First-principles data

At the RPBE level, O at the coincidence interface of Ru(0001) with Ti-terminated TiN(111) (one solute atom per 1.01 nm², matched at 16:13 surface cells, rotated by 13.9°, TiN strained by 0.3% and 0.3%) (remark: the same calculation in r2SCAN missed its lab check; an idealized interface, with no sites tried inside the TiN; the conductor would break within itself first) shows a ΔW_sep per solute atom (Rice-Wang), solute on the TiN fracture surface, negative for embrittlement of -3.20 eV.

According to PBE0-D3(BJ)//ωB97X-D3(BJ), the gas-phase ion-pair formation e⁻ + In(tBu)3 → In(tBu)2⁻ + tBu⁺ + e⁻ (remark: not checked against measurements) has a thermochemical threshold at 0 K of 7.30 eV.

According to rev-vdW-DF2 on r2SCAN+rVV10 geometries, single Sb adatom on a free-standing pristine hexagonal SiO2 bilayer (remark: the same calculation in r2SCAN+rVV10 missed its lab check; the top is a crossing of two electronic states) has a ΔETS for atom permeation, referenced to the gas-phase atom of 2.44 eV.

At the ωB97M-V//ωB97X-D3(BJ) level, the gas-phase dissociative ionization e⁻ + MoO2Cl2(NMe3) → MoO2Cl2 + NMe3⁺ + 2 e⁻ (remark: not checked against measurements) shows a thermochemical threshold at 0 K of 8.62 eV.

At the r2SCAN+rVV10 level, CO adsorbed on the (0001) face of β-Si3N4 carrying 6.0 × 10¹⁴ cm⁻² OH and 6.0 × 10¹⁴ cm⁻² NH (coverage 0.67 per nm², intact) (remark: the surface is metastable, as it has a lower form) shows an energy cost of deforming the surface to its adsorbed geometry of 0.02 eV, a molecular deformation energy on adsorption of 0.00 eV, an E_int between the deformed adsorbate and surface of -0.21 eV, a ΔEc,nl on adsorption (nonlocal dispersion term) of -0.08 eV, an adsorption ΔZPE of 0.02 eV and a highest harmonic vibrational frequency of the adsorbate of 2208 cm-1.

At the ωB97M-V/SMD//B3LYP-D4 with no outer waters level, the aqueous conversion of [CeCl2(H2O)7]⁺ (capped square antiprismatic, doublet) to [CeCl2(H2O)5]⁺ (capped trigonal prismatic, doublet) (balanced by liquid water) (remark: not checked against measurements) shows a ΔG° at 25 °C of 6.8 kJ mol⁻¹.

At the optB88-vdW//rev-vdW-DF2 level, MoF_ads + H_ads -> Mo_ads + HF_ads on Mo5Si3(110) (Si-terminated) (remark: this method puts whole depositions too far uphill) shows a ΔE_rxn (species adsorbed separately) of 2.36 eV.

At the harmonic transition-state theory on rev-vdW-DF2 level, the reaction IrF6* → IrF5* + F* on Ir(111) (remark: this method missed its lab check on barriers) shows a log₁₀ of the forward rate constant kf (s⁻¹) at 200 °C of 10.6, a log₁₀ of the forward rate constant kf (s⁻¹) at 300 °C of 10.9, a log₁₀ of the forward rate constant kf (s⁻¹) at 400 °C of 11.2, a log10 of the site-normalized backward rate constant in s⁻¹ at unit coverages, 300 °C of 4.1 and a reactive sticking coefficient at 300 °C (log10) of 0.0.

According to LAK with a full core hole on r2SCAN geometries, an O atom (neighbours Zn at 1.90 Å (which has 4 O), In at 2.12 Å (5 O), Zn at 2.17 Å (5 O), In at 2.18 Å (6 O)) in amorphous In-Zn oxide (In:Zn = 1:3) (defect-free, quenched sample 3, 1 eV broadening, energy scale calibrated to ZnO's measured peak) (remark: not checked against measurements; a learned potential made the glass) has an O K-edge σ_abs at peak 1 of 3 of 1.03 Mb, an O K-edge absorption cross section at the 2nd of 3 peaks of 0.73 Mb and an O K-edge XANES intensity at the top of peak 3 of 3 (as a cross section) of 0.42 Mb.

At the r2SCAN-D4//ωB97X-D3(BJ) level, the gas-phase reaction Hf(CH3O)3Cp + Si(NH2)4 → Hf(NHSi(NH2)3)(CH3O)2Cp + CH3OH (second reactant: a molecular model of an amino group; surface modeled: silicon nitride) (remark: not checked against measurements; the saddle lies below the separated products; another of the model's groups binds in the highest saddle, which may lie too low) shows an enthalpy of activation at 298 K (singlet pathway, from separated reactants) of -8.8 kJ mol⁻¹.

At the HSE06 + a hydrogenic model with r2SCAN's band mass level, a Si atom occupying a Ga lattice site (Si_Ga) in ordered Ga0.125Al0.875N (Cm, monoclinic) (an ordered alloy) (remark: the host's gap may be too narrow; this method missed its lab check) shows a trap level Et − Ev (0/1+) of 5.17 eV and a donor ionization energy (0/1+) of 0.06 eV.

At the r²SCAN level, a Zn atom (bonded to 4 O; 2.26 Å from the defect) at an O vacancy holding one H (charge -1; as H on metal; the missing O was bonded to 1 In, 1 Ga and 2 Zn; nearest metals Zn at 1.7 Å, Ga at 2.0 Å, Zn at 2.3 Å, In at 2.5 Å and Zn at 3.2 Å) in low-density a-InGaZnO4 (ρ = 4.75 g/cm³) (remark: not checked against measurements; a learned potential made the glass; it may ionize in a larger cell; metals trap two of the electrons, and in HSE06 such forms are almost never as stable as charge +1; without the cell's charged background, about 0.2 eV higher per unit of positive charge; with the core hole its sign may differ) shows an initial-state Zn 1s core-level binding energy shift relative to the Zn average in the defect-free film of -0.05 eV and an initial-state chemical shift of the Zn 1s XPS binding energy from the same atom's defect-free value of -0.32 eV.

According to PBEsol ΔSCF on r2SCAN+rVV10 geometries, an O atom (in ClMoO2; bonded to Mo) of the adsorbed product of the step O-H* + MoO2Cl2 → O-MoO2Cl* + HCl on hydroxylated wurtzite ZnO(0001) (5.6 bridging OH/nm²) (coverage 0.92 per nm²) (remark: its lab check passed, but had no case like this; the slab has an unscreened polarization field; the slab's own field lowers the top's lines by roughly 0.2 eV against the substrate's; the product may have lower forms; less sure, as electrons probably drifted into a level that the hole pulls down) has a BE(O 1s) relative to E_vac of the surface prior to adsorption (single-line experimental calibration) of 534.08 eV and an O 1s CLS relative to the substrate component of 0.56 eV.

At the scalar-relativistic r2SCAN level, a neutral Ru atom interacting with a neutral Te atom in vacuum (lowest electronic state found, the interaction energy over the bare nuclei's repulsion) (remark: not checked against measurements) shows a ratio of the interatomic potential to the unscreened nuclear Coulomb repulsion at 0.8 Å of 0.0155, a ratio of the interatomic potential to the unscreened nuclear Coulomb repulsion at 0.9 Å of 0.0110, a ratio of the interatomic potential to the unscreened nuclear Coulomb repulsion at 1 Å of 0.00790, a ratio of the interatomic potential to the unscreened nuclear Coulomb repulsion at 1.1 Å of 0.00568, a ratio of the interatomic potential to the unscreened nuclear Coulomb repulsion at 1.2 Å of 0.00403 and a ratio of the interatomic potential to the unscreened nuclear Coulomb repulsion at 1.3 Å of 0.00283.

At the HSE level, monoclinic (P21/c) HfO2 with Y on 12.5% of the cation sites and compensating vacancies on 3.12% of the O sites, with the dopants filling adjacent cation planes in turn, normal to the polar phase's a axis (stress-free, Hf28Y4O62 cell) shows an εr^S (static, mean) of 16.6, a minimum principal value of the static relative permittivity tensor at fixed strain of 14.2, a middle principal static relative permittivity at fixed strain of 17.2 and a largest principal static relative permittivity ε^S of 18.4.

According to GGA-PBEsol, interstitial O at the coincidence interface of tetragonal MoSi2(110) with Ru(0001) (one solute atom per 1.24 nm², matched at 7:19 surface cells, rotated by 4.2°, Ru strained by 1.6% and 1.3%) (remark: the same calculation in r2SCAN missed its lab check; an idealized interface, with no sites tried inside the Ru; the conductor would break within itself first) has a Rice-Wang change in cleavage work per impurity atom (negative when embrittling), impurity left on the Ru side of the cleaved interface of -2.78 eV.